Simulation summary

According to r2SCAN meta-GGA, WHf in R3̄m has a density ρ of 16.14 g/cm³, an average nearest-neighbour interatomic distance of 2.959 Å, a unit-cell edge length a of 2.994 Å, a lattice parameter c of 14.41 Å and a minimum distance from W to any other atom of 2.959 Å. At the DFT (PBEsol) level, CdGa2O4 in Cc shows a density ρ of 5.646 g/cm³, an average nearest-neighbour interatomic distance of 1.892 Å, a unit-cell edge length a of 5.277 Å, a cell length b of 8.455 Å, a lattice parameter c of 8.328 Å and a conventional-cell β of 90.18 degrees. In the lab, CdGa2O4 (spinel, Fd-3m) shows a density of 6.62 g/cm³ (X-ray density). At the DFT (PBE) level, Cs5AuSb2 in R-3m shows a density ρ of 4.826 g/cm³, an average nearest-neighbour interatomic distance of 3.465 Å, a unit-cell edge length a of 6.555 Å, a lattice parameter c of 30.65 Å and an average distance from the Cs site to its first coordination shell of 4.185 Å. At the DFT (PBEsol) level, HfSi5N8 in R-3m shows a density ρ of 5.575 g/cm³, an average nearest-neighbour interatomic distance of 1.843 Å, a unit-cell edge length a of 5.634 Å, a lattice parameter c of 14.01 Å and an average distance from the Hf site to its 6 nearest neighbors of 2.078 Å. According to r2SCAN meta-GGA, Sc₂YBN₄ in I4/mmm has a density ρ of 4.408 g/cm³, an average nearest-neighbour interatomic distance of 1.873 Å, a unit-cell edge length a of 4.804 Å, a lattice parameter c of 8.020 Å and an average distance from the B site to its 6 nearest neighbors of 2.108 Å. According to r2SCAN meta-GGA, AuGaNI in R3m has a density ρ of 7.655 g/cm³, an average nearest-neighbour interatomic distance of 2.499 Å, a unit-cell edge length a of 3.167 Å and an average distance from the I site to its 6 nearest neighbors of 3.167 Å. At the DFT (PBE) level, Be₂HgS₃ in P6₃mc shows a density ρ of 4.844 g/cm³, an average nearest-neighbour interatomic distance of 2.164 Å, a unit-cell edge length a of 3.646 Å, a lattice parameter c of 18.75 Å and an average distance from the Be site to its 4 nearest neighbors of 2.174 Å. At the DFT (PBEsol) level, Zn₅MgS₆ in Pmm2 shows a density ρ of 3.807 g/cm³, an average nearest-neighbour interatomic distance of 2.330 Å, a unit-cell edge length a of 3.819 Å, a cell length b of 11.49 Å, a lattice parameter c of 5.403 Å and an average distance from the S site to its 4 nearest neighbors of 2.342 Å.